amorphous Al2O3 on amorphous SiO2, O atom (bonded to 3 Al at 1.71 to 1.84 Å; 2.3 Å from the defect's centre; 2.8 Å into the amorphous Al2O3 from the interface) at an O vacancy (charge +2; 2.6 Å into the amorphous Al2O3 from the interface) in a stack; PBEsol ΔSCF on HSE06 geometries (remark: atoms' shifts narrowly missed their lab check; one small model of the interface); contribution of final-state screening to the oxygen 1s XPS shift compared with the same atom without the defect: -0.18 eV